| crystal | symmetry | case | theory | remark | result |
|---|---|---|---|---|---|
| Y6Pd2LiAg3 | I4mm | - | GAM | - | ΔE_f -0.27 eV atom⁻¹ |
| Ca8ZnAg3 | P422 | - | PET-OMat-S (machine-learned potential) | - | volume 31.4 Å^3/atom |
| LaFe2Al | R-3m | - | DFT-HSE06 | doubtful | volume 21.0 Å^3/atom |
| InGa2Sb3 | C222_1 | - | PET-OMat-S (machine-learned potential) | - | wavenumber of the lowest-lying optical phonon at the Brillouin zone centre (negative if imaginary) 39.34 cm-1; lattice thermal conductivity at 300 K, averaged over x, y and z 9.184 W m-1 K-1; directionally averaged lattice thermal conductivity at 300 K without isotope scattering 9.242 W m-1 K-1 |
| AsF3 | Ama2 | - | HSE06+D3 | - | volume 17.1 Å^3/atom |
| Hf3TaO | Pm-3m | +1.5% uniaxial strain along [110] | HISS+SOC | - | calculated band-gap energy 0.00 eV |
| Ca2BiSb2 | Immm | - | DFT (LDA) | - | wavenumber of the lowest-lying optical phonon at the Brillouin zone centre (negative if imaginary) 48.06 cm-1 |
| aluminum diboride | P6/mmm | - | DFT-HSE06 | - | DOS near E_F (about ±0.4 eV) 0.108 states/eV per atom |
| PtPdGe4 | P4/mmm | - | PBEsol+DMFT | - | calculated band-gap energy 0.00 eV |
| CdZn3S4 | Amm2 | lattice fixed to that of MgZn3S4 | DFT-PBEsol | - | static relative permittivity 9.1 |
| Ca2Mg3Cu | R-3m | - | AM05 | - | wavenumber of the lowest-lying optical phonon at the Brillouin zone centre (negative if imaginary) 67.28 cm-1 |
| SrCoO6I | P312 | - | DFT-HSE06 | - | wavenumber of the lowest-lying optical phonon at the Brillouin zone centre (negative if imaginary) 124.4 cm-1 |
| ScRhNiLi | F-43m | lattice fixed to that of ScRhNiZn | DFT-PBEsol | without LO-TO splitting | highest-frequency Γ mode without LO–TO splitting 415 cm-1 |
| Sn4SeS3 | Cm | - | DFT-HSE06 | doubtful: it includes the strain energy of another functional's geometry | mixing energy relative to SnS and SnSe in the P21/m structure 1.79 meV/atom |
| orthorhombic SrCuO2 | - | - | DFT-HSE06 | - | wavenumber of the lowest-lying optical phonon at the Brillouin zone centre (negative if imaginary) 86.17 cm-1 |
| Ti3In | I4/mmm | - | r2SCAN+D3(BJ)-ATM | - | volume 17.8 Å^3/atom |
| Li2HgCl4 | I-42m | at a pressure of 0.5 GPa | r2SCAN+rVV10 | - | calculated band-gap energy 3.29 eV |
| PtNiAgAl3 | P4mm | on the lattice of PtNiCuAl3 | PBEsol+DMFT | - | maximum dynamically screened moment of a d shell in the paramagnetic state 0.000 μ_B; largest instantaneous d-electron local moment 0.900 μ_B; quasiparticle mass renormalization 1.038 |
| V2PtC | R3m | - | DFT-HSE06 | - | volume 11.5 Å^3/atom |
| In4P2AsSb | P3m1 | -3% biaxial strain in the (0001) plane, other dimensions held | vdW-DF2 | - | wavenumber of the lowest-lying optical phonon at the Brillouin zone centre (negative if imaginary) 22.25 cm-1 |
| VNb3C2N2 | P4/mmm | - | PET-OMat-S (machine-learned potential) | - | Hill shear modulus 141.8 GPa; Hill-averaged Young's modulus 365.0 GPa; stiffness matrix element C11 589.9 GPa; stiffness matrix element C12 142.4 GPa; stiffness matrix element C13 129.5 GPa; stiffness matrix element C33 586.0 GPa |
| Zr2TiSe3H3I3 | Cm | - | PET-OMAD-S+D3(BJ) (machine-learned potential) | - | ΔE_f -1.09 eV atom⁻¹ |
| MgHg6Te7 | R3m | -0.8% uniaxial strain along [0001] | PET-MAD-S 1.6+D3(BJ) (machine-learned potential) | - | E_strain 0.199 meV/atom; axial stress under uniaxial loading (tensile positive) -0.281 GPa |
| TiTa5C3 | R3 | - | DFT-r2SCAN | - | e-ph resistivity at 300 K (I ∥ ab) 26.36 μΩ cm; phonon-limited resistivity along the c axis at 300 K 27.00 μΩ cm; total EPC strength λ 0.282; electronic MFP λ_e (T = 300 K) 8.927 nm |